Simulation summary

Calculations on CuCo₄Ti₅ [P4/mmm] with r2SCAN+rVV10 yield a cell volume per atom of 13.4 Å³ per atom.
Calculations on substitutional P on the Pt site (P_Pt) in PtTe [R-3m] (substituted fraction x = 1/14) with r2SCAN+rVV10 (remark: doubtful) yield a substitution energy of 1.35 eV.
Calculations on the (100) surface plane of HfAsP [P4/nmm] (slab thickness = 3.6 Å) with HISS yield a computed energy gap of 1.08 eV.
Calculations on substitutional S on the N site (S_N) (next to 5 Hf and 1 Ti) in TiHf₂N₂ [C2/m] (substituted fraction x = 1/12) with optPBE-vdW yield a DOS near EF (about ±0.4 eV) of 0.458 states/eV per atom.
Calculations on substitutional Pb on the Mo site (Pb_Mo) (8-fold site) in Mo₅Ge₃C [P6₃/mcm] (substituted fraction x = 1/20) with DFT-PBEsol yield a substitution energy of 3.75 eV.
With DFT-HSE06, we obtain for substitutional Ge on the Si site (Ge_Si) (3-fold site) in CoCeSi₂ [Cmcm] (substituted fraction x = 1/16) (remark: doubtful: it includes the strain energy of another functional's geometry) a substitution energy of 0.15 eV.
Calculations on Mn₃Rb₂Se₄ [Ibam] with DFT-r2SCAN (remark: not the ground state) yield a max. atomic spin moment ms of 4.495 Bohr magnetons.
With PET-OMAD-S (machine-learned potential), we obtain for LaSc3Lu4S12 [Pm] a polycrystalline transverse sound velocity of 2.133 km/s and a Debye temperature from elastic constants of 256.8 K.
With mBEEF, we obtain for CdHg2Se3 [Cmc21] a ΔEf of -0.36 eV per atom.
Calculations on TlMgO₆I [P312] with SevenNet-0 (machine-learned potential) yield a wavenumber of the lowest-lying optical phonon at the Brillouin zone centre (negative if imaginary) of 97.80 cm-1.
Calculations on In₂AuSc₃ [P4/mmm] with DFT-PBEsol (remark: without LO-TO splitting) yield a highest phonon wavenumber at q = 0 (without LO–TO splitting) of 218 cm-1.
Calculations on substitutional In on the Cr site (In_Cr) in C15 Cr₂Nb (substituted fraction x = 1/16) with MACE-MPA-0 (machine-learned potential) yield a substitution energy of 1.13 eV.